DFT results

surface reaction CH₃C(CH)CH₂_ads → CH₂C(CH)CH₂_ads + H_ads on single-crystal Ru(10-15) by rev-vdW-DF2 (remark: not checked against measurements) → reaction energy (each species adsorbed separately) -0.65 eV
the reaction SiBr2N(CH3)2* → SiBrN(CH3)2* + Br* on Si-terminated hexagonal MoSi2(10-11) by RPBE//rev-vdW-DF2 (remark: not checked against measurements; the surface itself rearranges) → reaction energy (each species adsorbed separately) -0.63 eV
dissociation of adsorbed CH₃CCH into adsorbed CH₃C and CH on the Al-terminated Al₃Ti(110) surface by optB88-vdW//rev-vdW-DF2 (remark: not checked against measurements) → reaction energy (each species adsorbed separately) 0.25 eV
breakdown of CHCN already adsorbed on copper (111) into CH* and CN* by rev-vdW-DF2 (remark: not checked against measurements) → reaction energy (each species adsorbed separately) 0.68 eV
SiO₂(101) surface (α-cristobalite) bearing 4.9 OH/nm² as single silanols, reaction La-O-H* + HfCl4 → La-O-HfCl3* + HCl (next cycle's ligand exchange; following O-H* + LaCp3 → O-La(C5H5)2* + CpH and then O-La(C5H5)2* + H2O → O-La(C5H5)(OH)* + CpH and then O-La(C5H5)(OH)* + H2O → O-La(OH)2* + CpH; the grafted La is bonded to two O and two OH of the surface), cell cross-section 1.63 nm² parallel to the surface by HSE06-D3(BJ)//r2SCAN+rVV10 (remark: not checked against measurements; other bonds change too; the reference surface relaxed to a lower form) → reaction energy (from the separated reactants to the separated products) -0.29 eV, reaction energy (from the separated reactants to the adsorbed products, before desorption) -0.67 eV, desorption energy of the gaseous product 0.38 eV
amorphous Si₃₆F₈O₆₈ representing fluorosilicate glass (SiOF) with 7 at.% F, reaction Si-F + NH3 → Si-NH2 + HF of one molecule with one Si-F bond, at one 1.58 Å bond picked for a low transition state, with the attacked Si bonded to F at 1.58, O at 1.60, O at 1.61 and O at 1.62 Å, and the leaving F to Si at 1.58 Å, the 1st of 2 such by r2SCAN+rVV10 (remark: this method missed its lab check on reaction energies; the glass is a bond-switching model) → reaction energy (from the free gas and the empty glass, with the by-product removed to the gas, negative if favourable) 0.70 eV
the reaction CH3CH* → CH2CH* + H* on Si-terminated MnP-type RhSi(011) (axes b < a < c) by RPBE//rev-vdW-DF2 (remark: not checked against measurements) → reaction energy (each species adsorbed separately) 0.10 eV
hydrogenated a-SiCN containing 39 atom % H (Si₃₆N₂₂C₂₈H₅₄ supercell), reaction Si-H + H2S → Si-SH + H2 of one molecule with one Si-H bond, for cleavage of one typical Si–H bond of length 1.5 Å, Si center bound to 1 H, 1 N and 2 C, departing H bound to 1 Si by rev-vdW-DF2 on r2SCAN+rVV10 geometries (remark: the same calculation in r2SCAN+rVV10 missed its lab check on reaction energies; the glass is a bond-switching model) → reaction energy (from the free gas and the empty glass, with the by-product removed to the gas, negative if favourable) -0.62 eV
formation of CHCHC* and C* from CCHCHC* on the Si/Ti termination of C54-TiSi₂(131) (cell axes ordered a < b < c) by RPBE//rev-vdW-DF2 (remark: not checked against measurements; the surface itself rearranges) → reaction energy (each species adsorbed separately) 0.56 eV
reaction Rh(EtCp)(cod)* → Rh(EtCp)* + cod* on Rh(111), cod: 1,5-cyclooctadiene by optB88-vdW//rev-vdW-DF2 (remark: this method puts whole depositions too far uphill) → reaction energy (each species adsorbed separately) -1.31 eV
reaction Ti(NH3)Cp2* → TiCp2* + NH3* on N/Ti-terminated TiN(100) by RPBE//rev-vdW-DF2 (remark: this method puts whole depositions too far uphill) → reaction energy (each species adsorbed separately) -0.31 eV
reaction CH* → C* + H* on Si-terminated PtSi(011) (axes b < a < c) by r2SCAN+rVV10//rev-vdW-DF2 (remark: not checked against measurements; the surface itself rearranges) → reaction energy (each species adsorbed separately) 0.61 eV
reaction CH3C(CH2)C(CH3)CH3* → dmbd* + H* on Ru/Si-terminated CsCl-type RuSi(110), dmbd: 2,3-dimethylbutadiene by r2SCAN+rVV10//rev-vdW-DF2 (remark: not checked against measurements) → reaction energy (each species adsorbed separately) -0.06 eV
the reaction NH3* + I* → NH2* + HI* on N-terminated ε-TaN(10-11) by rev-vdW-DF2 (remark: not checked against measurements) → reaction energy (each species adsorbed separately) 1.29 eV
TiBr₄* dissociation to TiBr₃* + Br* over Si-terminated TiSi(210) (lattice constants b < c < a) by r2SCAN+rVV10//rev-vdW-DF2 (remark: this method puts whole depositions too far uphill) → reaction energy (each species adsorbed separately) -0.33 eV
decomposition of adsorbed CH₂C to adsorbed CH₂ and adsorbed atomic carbon on Si-terminated NbSi₂(10-12) by optB88-vdW//rev-vdW-DF2 (remark: not checked against measurements) → reaction energy (each species adsorbed separately) 0.36 eV
surface reaction CH₃C(CH)N_ads → CH₃C(C)N_ads + H_ads on single-crystal Mo(321) by RPBE//rev-vdW-DF2 (remark: not checked against measurements) → reaction energy (each species adsorbed separately) -0.37 eV
a-Zn₂SiO₄, reaction Si-O + HF → Si-F + H-O of one molecule with one Si-O bond, lowest obtained in a survey of bonds of the same type by PBE0-D3(BJ) on r2SCAN+rVV10 geometries (remark: the same calculation in r2SCAN+rVV10 missed its lab check on reaction energies; a learned potential made the glass; the search is unsure in glasses with a metal) → reaction energy (from the free gas and the empty glass, negative if favourable) -0.97 eV
the reaction WOF* → WF* + O* on Si-terminated tetragonal WSi2(112) by rev-vdW-DF2 (remark: this method puts whole depositions too far uphill; the surface itself rearranges) → reaction energy (each species adsorbed separately) 0.06 eV
β-Si3N4(0001) with 6.0 OH and 6.0 NH per nm², reaction O-H* + Ru(dmbd)(CO)3 → O-Ru(CO)3(dmbd·H)* (Ru(dmbd)(CO)3 = tricarbonyl(2,3-dimethylbutadiene)ruthenium), 1.50 nm² cell by r2SCAN+rVV10 (remark: not checked against measurements; the slab has a lower form) → reaction energy (from the separated reactants to the adsorbed products) -0.49 eV
cleavage of fluorine from surface-bound CF₂CCHC(CF₂)O, with CFCCHC(CF₂)O and F both staying adsorbed, on θ-CuAl₂(001) terminated by aluminum by RPBE//rev-vdW-DF2 (remark: not checked against measurements) → reaction energy (each species adsorbed separately) -1.94 eV
amorphous Al2O3 with 7.2 OH per nm², reaction O-[C3H9Si]* + AlMe3 → O-AlMe2* + [C3H9Si]Me (AlMe3 = trimethylaluminium) at a full inhibitor layer of (dimethylamino)trimethylsilane (bound by SiMe3(NMe2) + H* → SiC3H9* + C2H7N; 2.7 per nm²), less one molecule per cell,, 1.11 nm² cell by HSE06-D3(BJ)//r2SCAN+rVV10 (remark: not checked against measurements; one patch of a glass that a learned potential made; the slab has a lower form) → reaction energy (from the separated reactants to the adsorbed products) -1.14 eV, reaction energy (from the separated reactants to the separated products) -0.38 eV
the reaction CHCHCHCHCCHC* → CCHCHCHCCHC* + H* on Ni(111) by rev-vdW-DF2 (remark: not checked against measurements) → reaction energy (each species adsorbed separately) -0.10 eV
reaction Al(CH3CH(CH2)CH3)3* + Ni(tmeda)Cl2* → Al(CH3CH(CH2)CH3)3Cl* + Ni(tmeda)Cl* on Al/Ni-terminated NiAl(110), tmeda: tetramethylethylenediamine by rev-vdW-DF2 (remark: this method puts whole depositions too far uphill) → reaction energy (each species adsorbed separately) -0.91 eV